Computed values

compound & symmetry & system & theory & remark & result \\
\hline
cubic Sc₂O₃ & Ia3̄ & Ptᵢ diffusion, path: the lowest for long-range travel, charge +2 & HSE & a rival form or path lies close; not checked against measurements & migration volume ΔVm = ∂Em/∂P 6.0 Å^3; strain derivative of the migration barrier for biaxial strain in the (001) plane (tensile positive), minimum over orientations -160 meV/%; rate of change of the diffusion barrier with equibiaxial tensile strain in the (001) plane, highest value over orientations -32 meV/%; minimum strain derivative of the migration barrier over orientations, uniaxial stress along [110] (tensile strain positive) -111 meV/%; maximum strain derivative of the migration barrier over orientations, uniaxial stress along [110] (tensile strain positive) 81 meV/% \\
reaction OH* → H* + O* on Si-terminated IrSi(011) (axes b < a < c) precovered with 15.3 Si per nm² & - & 1.57 nm² surface supercell & harmonic transition-state theory on r2SCAN+rVV10//rev-vdW-DF2 & the same calculation in rev-vdW-DF2 missed its lab check on clean surfaces' barriers; the barrier may be too high, as the path starts above the reactants' lowest state; the surface itself rearranges; the layer is metastable & log10 kf(200 °C) in s⁻¹ 4.5; log10 kf(300 °C) in s⁻¹ 5.8; log10 kf(400 °C) in s⁻¹ 6.8 \\